Task: estimate the DD-PBE0 on HSE06 geometries result for interstitial N in wurtzite GaN (space group P63mc) (charge +1, spin 1, about Cs symmetry, nucleus: Ga with 4 N at 1.92 to 1.95 Å, 4.56 Å from the atom with the most spin, mean of 2 alike) (remark: the isotropic part lacks core polarization).
Answer: Fermi contact term for ⁶⁹Ga 6.07 MHz and Ga-69 dipolar hyperfine constant A_dip (A∥ = A_iso + 2A_dip) 0.93 MHz

Q: What does HSE06 give for the C(O) defect in β-gallium sesquioxide (charge +3, spin 1/2, on the O site with 3 Ga at a mean 1.91 Å, about C1 symmetry, nucleus: Ga with 5 O at 1.88 to 2.04 Å, 2.48 Å from the atom with the most spin) (remark: this charge is never the stable one; the isotropic part lacks core polarization)?
A: The Fermi contact term for ⁶⁹Ga is -31.7 MHz and the Ga-69 dipolar hyperfine constant A_dip (A∥ = A_iso + 2A_dip) is 7.31 MHz.